Calculated properties

1T-VS₂ by r²SCAN+rVV10 → V/N 17.6 Å3/atom
MgZrFe₄ (space group No. 216) by PBEsol → net magnetization 0.92 μB per atom
MgCoSnS₃ (space group No. 62) by r2SCAN → calculated minimum vertical gap between the valence and conduction bands 1.16 eV
Co2InAlO6 (space group P21/c) by r²SCAN+U → heat of formation -1.89 eV atom⁻¹